DFT results

spin-polarized r²SCAN+rVV10 on geometries relaxed without spin gives a polar Pca2_1 Hf₀.₅Zr₀.₅O₂(001) slab between the O faces of two RuO₂(100) electrodes shorted together (8 cation planes thick, ordered alloy, rutile RuO2 strained to fit the film, abrupt single-domain model, polarization counted from cubic fluorite, with 1/2 N added for each outermost cation at its top interface, polarized toward the top interface) (remark: the same calculation in HSE06 missed its lab check; sensitive to spin) a Φn (P pointing away from the interface) of 3.76 eV, a Φn (P pointing toward the interface) of 3.30 eV, a Φp (P pointing away from the interface) of 0.91 eV and a p-type Schottky barrier with polarisation pointing towards the interface of 1.37 eV.
RPBE-D3//r²SCAN+rVV10 gives CO adsorbed on InP(100)-(2×2), ending in P dimers with one H each (coverage 0.72 per nm², reacted: its C on 2 P, inserted into a surface bond, and in the surface 1 P-P bond opened) (remark: not checked against measurements; other products may be lower) a reactive adsorption energy E_ads vs. gas-phase adsorbate (more negative = stronger binding) of -0.24 eV.
LAK on r²SCAN geometries gives a Ga atom (bonded to 5 O; 3.31 Å from the defect) at an O vacancy holding two H (charge 0; as two H on metals; the missing O was bonded to 1 Ga and 3 Zn; nearest metals Zn at 1.7 Å, Zn at 2.0 Å, Ga at 2.3 Å, Zn at 2.9 Å and Ga at 3.2 Å) in non-crystalline In–Ga–Zn oxide with [In]:[Ga]:[Zn] = 1:3:2 (remark: such values missed their lab check; a learned potential made the glass) a ⁷¹Ga NMR quadrupolar coupling parameter C_Q of -6.8 MHz.
r²SCAN on HSE06 geometries predicts that Te incorporated on the O sublattice in wurtzite ZnO in P6₃mc, #186 (charge +1, spin 1/2, about C1 symmetry, nucleus: O with 4 Zn at 1.94 to 1.99 Å, 3.25 Å from the atom with the most spin) (remark: in a test radical the isotropic part was over 25% off the all-electron value) has an isotropic part of the ¹⁷O hyperfine tensor of -10.5 MHz and an anisotropic part b of the ¹⁷O hyperfine interaction (A∥ = a_iso + 2b) of -6.58 MHz.
PBEsol on HSE06 geometries predicts that Y incorporated on the Hf sublattice complexed with Ta incorporated on the Hf sublattice in o-HfO₂ in Pca2₁, #29 (charge -1, spin 1/2, about C1 symmetry, nucleus: Ta with 7 O at 1.95 to 2.29 Å, part of the defect and with the most spin) (remark: transition-metal guests' couplings missed their lab check; much of the isotropic part may be the PAW potential's error; the PAW potential made test molecules' isotropic parts too large; the electron may be partly the host's own; the orbital term is left out, and may be large; the isotropic part lacks core polarization) has an isotropic part a_iso of the ¹⁸¹Ta hyperfine tensor of -274 MHz.
transition-state theory on RPBE with PBEsol's prefactor predicts that a single Mg adatom at a B step (with a triangular microfacet) of Pt(111) (remark: the same calculation in r2SCAN+rVV10 missed its lab check on barriers; the program warned about an electronic state; the prefactor is assumed, and may be tenfold off) has a rate constant k(25 °C) per path for descent of the step by the exchange mechanism of 13 s⁻¹, a rate constant k(100 °C) per path for descent of the step by the exchange mechanism of 2600 s⁻¹, a rate constant k(250 °C) per path for descent of the step by the exchange mechanism of 1.1e+06 s⁻¹ and a rate constant k(400 °C) per path for descent of the step by the exchange mechanism of 2.9e+07 s⁻¹.
rev-vdW-DF2//r²SCAN+rVV10 gives the etch step (*Si)2(*SiCl)Si• + Cl2(g) → (*Si)2(*SiCl)SiCl + Cl(g) (the dangling bond taking Cl from Cl2) on (2×1)-reconstructed Si(100) surface with each dimer atom capped by a single Cl (1.18 nm² slab model) (remark: not checked against measurements; without the halogen atom's spin-orbit coupling) a reactant adsorption energy (negative if bound) of -0.34 eV and an energy of the separated products relative to the separated reactants of -1.39 eV.
HISS predicts that an O vacancy near the interface of an amorphous SiO₂ layer on a MoS₂ monolayer (1.8 Å deep in a-SiO₂, measured from interface 1) (remark: one site in one model; includes a wider rearrangement of the stack; the same calculation in HSE06 missed its lab check) has an energy separation from the monolayer MoS₂ VBM up to the (+2/0) transition level of 0.37 eV.